crystal	symmetry	case	functional	remark	calculated E_g [eV]	experiment
trigonal ZrSiC2 (11-20)	P3m1, #156	6.6 Å film	PBE0@PBE	-	1.5	-
cubic CsTlF3	Fm-3m, #225	-	LDA	-	1.7	-
tetragonal Mo2CuNiAl8	P4/mmm, #123	-	r2SCAN	-	0.0	-
PbSn3O4	P4mm	-	HSE06@PBE	-	0.7	-
orthorhombic GaAlPN	I212121, #24	-	GW (G0W0@PBE)	-	2.5	-
As4S3Se3	Cm	-	PBE+D3(BJ)	-	0.8	As4S3Se3 (amorphous): optical gap 2.0 eV
monoclinic Zr2Si2SO7	Cm, #8	-	LDA	-	2.7	-
Al4BSb5	Imm2	(100) surface, 6.3 Å film	PBEsol	-	0.0	-
CaZnF4	I41/a	-	LDA	-	5.1	-
Zr4Te3SSe4	-	nanosheet	HSE06	doubtful: the step to a band edge, which was taken from another method's bands, may not hold here	0.4	-
HfNiGe2	Pmn21	(100) surface, 7.8 Å film	PBE	-	0.0	-
layered lithium niobite (11-20)	-	5.8 Å film	PBE	doubtful: the gap is so narrow that the bands may be crossed or inverted	0.1	-